First-principles data

Crystal & Space group & System & Method & Remark & Result \\
\hline
surface reaction SiHN(C(CH3)(NCH3))(CH3)(ads) → SiN(C(CH3)(NCH3))(CH3)(ads) + H(ads) on Ru(10-15) & - & - & r2SCAN+rVV10//rev-vdW-DF2 & the same calculation in rev-vdW-DF2 missed its lab check & activation barrier from the adsorbed reactant 0.04 eV \\
Si(100)-(2×1), with one H on each dimer atom, then modified (H replaced by Cl: 0.8 per nm²) & - & recoil ejection of SiCl from the surface, kick along the outward normal to the group SiCl as a whole, which has 3 Si-Si bonds to the surface and whose Si lies 1.94 Å below the highest atom, 1.18 nm² cell at 0 K & r2SCAN molecular dynamics & this method missed its lab check on differences between elements' cohesive energies; the threshold for a recoil of one of its atoms alone could be quite different & threshold recoil energy 9.48 eV; ratio of the threshold recoil energy to the frozen-atom removal energy 1.48 \\
molecular N2 at an interstitial site in a-InGaZnO4 & - & at a site beside a void where it rests at charge 0 as an N2 molecule, with N bonded to no metal, and N bonded to Zn at 2.38 Å, Fermi level at the conduction band minimum, against N2 gas & DD-PBE0 & a learned potential made the glass; not checked against measurements; without dispersion; one site in one model & formation energy (charge 0) 1.48 eV \\
gaseous SnMe(NH2)2⁻ & - & singlet, anion of: diamido(methyl)tin & ωB97X-D3(BJ) & - & zero-point energy 2.283 eV \\
As in place of one Si atom 5.1 Å below the Si-terminated C49-TiSi2(021) surface & - & axes a < c < b & rev-vdW-DF2 & the real surface would probably be partly covered by its own adatoms & height of As above the clean surface's top atoms -5.06 Å; displacement of As from the lattice site 0.02 Å; distance from As to the nearest Si 2.59 Å; distance from As to the nearest Ti 2.64 Å; Bader charge of As -0.81 e; largest displacement of a host atom 0.09 Å \\
amorphous indium gallium zinc oxide with an atomic ratio of In:Ga:Zn = 1:1:2 & - & In atom (bonded to 5 O; to 6 O without the defect; 3.47 Å from the defect) at an O vacancy holding one H (charge +1; as H on metal; the missing O was bonded to 3 In and 1 Zn; nearest metals Zn at 1.9 Å, In at 2.2 Å, In at 2.3 Å, In at 2.7 Å and Zn at 3.6 Å) & DFT (r2SCAN) & such values missed their lab check, which had only other elements; a learned potential made the glass; includes a lasting rearrangement of the glass & quadrupole coupling C_Q of ¹¹⁵In -325 MHz; field-gradient asymmetry η 0.23 \\
nickel monoaluminide (NiAl) & #221 & Pt diffusion by exchange with a vacancy, on Al's site, paired with a vacancy of Al, rich limits set by the pure elements or spontaneous vacancies, ignoring other compounds & PBEsol on r2SCAN geometries & the same calculation in r2SCAN missed its lab check; an upper bound; diffusion in real samples may be far faster & activation energy of diffusion with equilibrium vacancies (Ni-rich) 2.84 eV; activation energy of diffusion with equilibrium vacancies (Al-rich) 3.95 eV \\
the gas-phase ligand exchange TiI4 + BCl3 → TiClI3 + BCl2I & - & - & transition-state theory with Eckart tunneling on ωB97M-V//ωB97X-D3(BJ) & not checked against measurements & log10 of the rate constant in cm³ molecule⁻¹ s⁻¹ (100 °C, high-pressure limit) -22.0; log10 of the rate constant in cm³ molecule⁻¹ s⁻¹ (200 °C, high-pressure limit) -20.4; log10 of the rate constant in cm³ molecule⁻¹ s⁻¹ (300 °C, high-pressure limit) -19.2; log10 of the rate constant in cm³ molecule⁻¹ s⁻¹ (400 °C, high-pressure limit) -18.4 \\